Calculated properties

According to GGA-PBEsol, the (110) ordered Ba0.1Sr0.1Ca0.8 surface [P4/m] (film thickness 12.4 Å) has a density of states within about 0.2 eV of the Fermi level of 1.343 states/eV per atom.

At the GGA-PBEsol level, the (111) beta-Co surface (film thickness 12.0 Å) shows a density of states within about 0.2 eV of the Fermi level of 0.909 states/eV per atom, a spin polarisation near the Fermi level of -67.31 % and a largest spin moment on one atom of 1.795 μB.

According to DFT-LDA, the (111) surface of L12 Ni3Fe [Pm-3m] (6.0 Å film) has a density of states within about 0.2 eV of the Fermi level of 1.053 states/eV per atom, a spin polarisation near the Fermi level of -54.55 % and a largest spin moment on one atom of 2.817 μB.

At the GGA-PBEsol level, the (100) InNiAg surface [I4mm] (film thickness 9.4 Å) shows a density of states within about 0.2 eV of the Fermi level of 0.561 states/eV per atom.